Computed values

Ba3Ga2Ge2 (Immm) by PET-OMat-S (machine-learned potential) → E_form -0.5 eV/atom
Ni7Zn3 (C2/m) by DFT (PBEsol) → E_form -0.2 eV/atom
InGeTe2 (Fd-3m) by r2SCAN meta-GGA → E_form -0.2 eV/atom
Cu2HPO4 (P1) by HSE06 hybrid DFT (remark: doubtful: it includes the strain energy of another functional's geometry) → E_form -1.4 eV/atom
MnFe3 (P-6m2) by PET-OMat-S (machine-learned potential) → E_form 0.0 eV/atom
Sr2LuFeO6 (Fm-3m) by DFT (PBEsol) (remark: not the ground state) → E_form -2.5 eV/atom
NbAu4 (I4/mmm) by r2SCAN+D3(BJ)+SOC → E_form -0.1 eV/atom
TiZr5N5 (C2/m) by PET-OMAD-S (machine-learned potential) → E_form -1.8 eV/atom